Simulation summary

| Crystal | Symmetry | System | Functional | Remark | Result |
|---|---|---|---|---|---|
| PdAu2 | R-3m | (11-20) surface, 7.1 Å film | PBEsol | doubtful | mean density of states in a window of roughly ±0.2 eV centred on EF 0.576 states/eV per atom |
| CrRhTi₂ | P4/mmm, No. 123 | - | PBEsol | - | mean density of states in a window of roughly ±0.2 eV centred on EF 0.784 states/eV per atom; average Fermi velocity 3.170 10⁵ m/s |
| Au₃Pd₄Sc | I4/mmm, No. 139 | (100) face, 4.1 Å thick | PBEsol | doubtful | mean density of states in a window of roughly ±0.2 eV centred on EF 0.404 states/eV per atom |
| Nb₂O₆Y | C2/m, No. 12 | (010) face, 5.7 Å thick | HSE06 | - | mean density of states in a window of roughly ±0.2 eV centred on EF 0.191 states/eV per atom |
| V4AuSiC2 | P-6m2 | (11-20) surface, 7.3 Å film | HSE06 | - | mean density of states in a window of roughly ±0.2 eV centred on EF 0.483 states/eV per atom |
| PtNiCu3 | Imm2 | (010) surface, 7.0 Å film | PBEsol | - | mean density of states in a window of roughly ±0.2 eV centred on EF 0.968 states/eV per atom |
| Bi3S4 | R-3m | - | rVV10 | - | mean density of states in a window of roughly ±0.2 eV centred on EF 0.360 states/eV per atom; elastic constant C11 57.84 GPa; elastic constant C12 62.41 GPa; elastic constant C13 28.34 GPa; elastic constant C33 39.51 GPa; elastic constant C44 18.77 GPa |
| LaRu₃Ta₂ | P4/mmm, No. 123 | (110) face, 4.4 Å thick | r²SCAN+SOC | doubtful | mean density of states in a window of roughly ±0.2 eV centred on EF 0.760 states/eV per atom |
| Pt₃Sc₂Sn | P3̄m1, No. 164 | (101̄0) face, 4.0 Å thick | PBEsol | doubtful | mean density of states in a window of roughly ±0.2 eV centred on EF 0.582 states/eV per atom |
| Ag₃Cu₇ | P4/mmm, No. 123 | (101) face, 11.2 Å thick | PBEsol | - | mean density of states in a window of roughly ±0.2 eV centred on EF 0.273 states/eV per atom |
| Co₂PdTi₂ | P4/mbm, No. 127 | - | PBEsol | - | mean density of states in a window of roughly ±0.2 eV centred on EF 0.927 states/eV per atom |
| Au₂Ga₂LaZn | P3̄m1, No. 164 | (112̄0) face, 4.4 Å thick | HSEsol | - | mean density of states in a window of roughly ±0.2 eV centred on EF 0.577 states/eV per atom |
| AuPdSbSn | - | (112̄0)-oriented film, approximately 8 Å thick, with Pb on the outermost Sn sites | PBEsol | - | mean density of states in a window of roughly ±0.2 eV centred on EF 0.457 states/eV per atom |
| RhTi₂W | P4/mmm, No. 123 | (110) face, 8.7 Å thick | LDA | - | mean density of states in a window of roughly ±0.2 eV centred on EF 1.127 states/eV per atom |
| Hf₃MoRu₂ | P4/mmm, No. 123 | (110) face, 6.8 Å thick | optB88-vdW | - | mean density of states in a window of roughly ±0.2 eV centred on EF 1.096 states/eV per atom |
| MgSc₂Zn | P4/mmm, No. 123 | - | r2SCAN | - | mean density of states in a window of roughly ±0.2 eV centred on EF 0.913 states/eV per atom |